Simulation summary

[GFN1-xTB (tight binding)] orthorhombic AlInPAs [Pmm2], [001] axis strained uniaxially by -0.75%: energy relative to the unstrained cell = 0.151 meV/atom, uniaxial stress, positive in tension = -0.257 GPa
[GGA-PBEsol] tetragonal TaHfScO6 [P42nm], [100] axis strained uniaxially by +3%: energy relative to the unstrained cell = 4.519 meV/atom, uniaxial stress, positive in tension = 4.165 GPa
[GFN1-xTB (tight binding)] hexagonal ordered W0.25Mo0.75Se2 [P-6m2], uniaxially strained by +1.5% along [11-20], zero transverse strain (remark: doubtful: it relaxed to a cell whose proportions differ from the given one's by over 8%): energy relative to the unstrained cell = 1.850 meV/atom, uniaxial stress, positive in tension = 1.985 GPa
[SevenNet-l3i5+D3(BJ) (machine-learned potential)] tetragonal CuFeC5N6O [I4mm], biaxial ε∥ = +1.2%, (001) plane (remark: doubtful: it relaxed to a cell whose proportions differ from the given one's by over 8%): energy relative to the unstrained cell = -4.617 meV/atom, mean in-plane stress, positive in tension = -0.204 GPa
[MACE-MPA-0 (machine-learned potential)] monoclinic Mg2Ca2Sr2AsP3 [Cm], applied [001]–[010] shear of +1.5%: energy relative to the unstrained cell = 0.664 meV/atom, shear stress = 0.566 GPa
[GFN1-xTB (tight binding)] hexagonal-diamond Ge [P63/mmc], +3% uniaxial strain along [1-100], other dimensions held: energy relative to the unstrained cell = 7.616 meV/atom, uniaxial stress, positive in tension = 3.249 GPa
[r²SCAN] indium nitride, [1-100] axis strained uniaxially by +1.5%: energy relative to the unstrained cell = 1.645 meV/atom, uniaxial stress, positive in tension = 2.400 GPa
[GGA-PBEsol] tetragonal Cu2SrO2 [I41/amd], uniaxially strained by +1.6% along [110], zero transverse strain: energy relative to the unstrained cell = 1.076 meV/atom, uniaxial stress, positive in tension = 1.487 GPa
[GGA-PBEsol] tetragonal ordered Ge0.5Si0.5C [P-4m2], biaxial ε∥ = +2%, (001) plane: energy relative to the unstrained cell = 10.23 meV/atom, mean in-plane stress, positive in tension = 7.380 GPa
[r²SCAN] orthorhombic SnLi2K2Te4 [Fmm2], +3.6% (001) biaxial strain, out-of-plane dimension fixed: energy relative to the unstrained cell = 10.80 meV/atom, mean in-plane stress, positive in tension = 1.370 GPa
[GGA-PBEsol] monoclinic WMgS4 [P2/c], -4.5% (100) biaxial strain, out-of-plane dimension fixed: energy relative to the unstrained cell = 46.67 meV/atom, mean in-plane stress, positive in tension = -9.157 GPa
[GGA-PBEsol] orthorhombic silver dicyanamide [Pnma], [001] axis strained uniaxially by -1%: energy relative to the unstrained cell = 0.037 meV/atom, uniaxial stress, positive in tension = -0.079 GPa
[r2SCAN+D3(BJ)-ATM] RbKZnSn [P21/m], +1.2% biaxial strain in the (001) plane: energy relative to the unstrained cell = 0.482 meV/atom, mean in-plane stress, positive in tension = 0.170 GPa
[DFT-LDA] orthorhombic Al3InP3Sb [Pmm2], biaxial ε∥ = +1.5%, (001) plane: energy relative to the unstrained cell = 3.380 meV/atom, mean in-plane stress, positive in tension = 1.535 GPa
[GGA-PBEsol] Al2BP3 [Imm2], +2.25% biaxial strain in the (001) plane, other dimensions held: energy relative to the unstrained cell = 11.96 meV/atom, mean in-plane stress, positive in tension = 4.774 GPa
[PET-OMat-S (machine-learned potential)] trigonal Ca2SF2 [P-3m1], applied [0001]–[1-100] shear of +1.5%: energy relative to the unstrained cell = 0.565 meV/atom, shear stress = 0.676 GPa
[DFT-LDA] CuAu-ordered copper aluminum diselenide, [110] axis strained uniaxially by +0.8%: energy relative to the unstrained cell = 0.163 meV/atom, uniaxial stress, positive in tension = 0.301 GPa
[optB88-vdW] monoclinic Tl2Li3Br5 [C2/m], biaxial ε∥ = +1%, (001) plane: energy relative to the unstrained cell = 0.674 meV/atom, mean in-plane stress, positive in tension = 0.377 GPa
[GGA-PBEsol] cubic dicalcium stannide [Fm-3m], [001] axis strained uniaxially by +1%: energy relative to the unstrained cell = 0.614 meV/atom, uniaxial stress, positive in tension = 0.602 GPa
[GGA-PBEsol] ilmenite CdSnO3 [R-3], +2.4% biaxial strain in the (10-10) plane, other dimensions held: energy relative to the unstrained cell = 13.61 meV/atom, mean in-plane stress, positive in tension = 6.617 GPa
[vdW-DF3-opt2] rock-salt InSe [Fm-3m], +0.75% biaxial strain in the (001) plane (remark: doubtful: the k-mesh, or the interpolation on it, may be too coarse): energy relative to the unstrained cell = 0.938 meV/atom, mean in-plane stress, positive in tension = 0.671 GPa
[r2SCAN+D3(BJ)] orthorhombic Zn2Mg2S3Te [Amm2], [010] axis strained uniaxially by -3.6%: energy relative to the unstrained cell = 6.855 meV/atom, uniaxial stress, positive in tension = -2.685 GPa
[HSE12] inverse Heusler GaFeMn2 [F-43m], biaxial ε∥ = -2%, (001) plane (remark: doubtful): energy relative to the unstrained cell = 1.726 meV/atom, mean in-plane stress, positive in tension = -1.005 GPa
[MS-B86bl] trigonal B3PAsSb [P3m1], -2.25% (0001) biaxial strain, out-of-plane dimension fixed: energy relative to the unstrained cell = 16.93 meV/atom, mean in-plane stress, positive in tension = -8.568 GPa